First-principles data

formula  space group  system  observed  method  remark  result
β-Li3PO4  Pmn21  neutral P vacancy, 32-atom cell  -  revPBE+D3(BJ)  -  net spin moment of the cell 5 μB; largest spin moment on one atom 1.159 μB
monoclinic Ga4SrCsH4  P2/m  neutral V_{H} defect (site 2 of 2), 40-atom simulation cell  -  r²SCAN  -  density of states within about 0.4 eV of the Fermi level 0.161 states/eV per atom
rhombohedral FeCo  R-3m  -  FeCo (wairauite, Pm-3m): density = 8.23 g/cm³ (calculated from X-ray cell)  PBE  -  density 8.304 g/cm³; mean distance to the nearest neighbour 2.461 Å; mean distance from Fe to its 8 nearest neighbours 2.461 Å
rhombohedral Na4O12I3Br  R3  -  -  HSE03  -  calculated band gap 4.95 eV
tetragonal SnSb (tin antimonide)  I-4m2  (1 0 0)-oriented surface, film thickness 8.9 Å  -  PBEsol  doubtful  density of states within about 0.2 eV of the Fermi level 0.413 states/eV per atom
MgCdZn4O6  P3m1  neutral Zn vacancy (site 3 of 4), 36-atom cell  -  PBEsol  -  calculated widest gap near the Fermi level 0.571 eV; calculated gap between filled and empty levels 0.000 eV
S-phase Al2CuMg  -  (0 0 1)-oriented surface, film thickness 14.1 Å  -  r²SCAN  -  surface energy 1.57 J/m2
orthorhombic HgZnAu2Ca3Sr3  Amm2  -  -  PBEsol  -  volume 30.0 Å³/atom
rhombohedral HgCdSSe  R3m  (11-20)-oriented surface, film thickness 6.3 Å  -  PBE  -  ionization energy 5.44 eV
trigonal CdMgSSe  P3m1  (11-20)-oriented surface, film thickness 16.7 Å  -  r²SCAN  -  calculated smallest direct gap 2.530 eV
monoclinic W3MoTe8  Pm  -  -  r2SCAN+D3(BJ)  -  density of states within about 0.4 eV of the Fermi level 0.240 states/eV per atom
rhombohedral InTiO3  R3c  -  -  MACE-MPA-0 (machine-learned potential)  -  shear modulus (Hill average) 50.51 GPa; Young's modulus (Hill average) 136.8 GPa; highest zone-centre vibration of the computed cell 578.5 cm⁻¹
α-titanium monoxide  -  (1 0 0)-oriented surface, film thickness 12.3 Å  -  PBEsol  -  surface energy 2.29 J/m2
PdNiSi2  Pmn21  neutral N interstitial, 32-atom cell, from the pure elements  -  PET-OMat-S (machine-learned potential)  -  defect formation energy 1.08 eV
trigonal AlInPAs  P3m1  (11-20)-oriented surface, film thickness 10.3 Å  -  PBE  -  calculated band gap 1.27 eV
L10 NiFe  P4/mmm  (1 1 0)-oriented surface, film thickness 5.2 Å  -  PBE  -  surface energy 2.37 J/m2